crystal & space group & case & method & result \\
\hline
Ba$_{3}$Si$_{2}$As$_{4}$ & C2/c, no. 15 & substitutional S on the As site, Wyckoff position 8f (0.24, 0.43, 0.25), at the chemical potential limit most favorable to the defect & r²SCAN+rVV10 with HSE06 band edges & defect formation energy ΔH$_{D}$,q (q = +1, E$_{F}$ = E$_{V}$) -0.12 eV; defect formation energy ΔH$_{D}$,q (q = 0, E$_{F}$ = E$_{V}$) 1.19 eV; defect formation energy ΔH$_{D}$,q (q = -1, E$_{F}$ = E$_{V}$) 2.97 eV \\
C$_{2}$H$_{6}$CdO$_{6}$ (100) surface & P2$_{1}$/c, no. 14 & terminated by HO$_{2}$ over C, from the bulk band edges & r²SCAN+rVV10 & VBM depth below vacuum 7.42 eV \\
Ag$_{0.083}$Ga$_{1.917}$O$_{3}$ & C2/m, no. 12 & random mixed crystal & r2SCAN & ⟨d$_{NN}$(Ga–O)⟩ 1.93 Å; ⟨d$_{NN}$(Ag–O)⟩ 2.15 Å \\
SnMgF$_{4}$ (1-10) surface & P-1, no. 2 & terminated by half a plane of Sn$_{2}$F$_{2}$ over F & r2SCAN & surface energy per unit area 0.34 J m-2 \\